DFT results

| compound | space group | system | theory | result |
|---|---|---|---|---|
| lanthanum yttrium niobium oxide LaYNb2O8 | No. 5 | - | MACE-MPA-0 (machine-learned potential) | bulk modulus 120 GPa |
| Si3Ge2Sn(11-20) slab | No. 156 | 6.0 Å layer with hydrogen surface passivation | r2SCAN | distance between the film's outermost nuclei other than H 4.258 Å; shortest distance between two atoms other than H 2.339 Å |
| CoPt3Si4 | Pm | - | AM05 | density of states within about 0.4 eV of the Fermi level 0.255 states/eV per atom |
| TiAl | P-6m2 | - | BLYP | density of states within about 0.2 eV of the Fermi level 1.299 states/eV per atom; mean Fermi velocity 2.788 10⁵ m/s |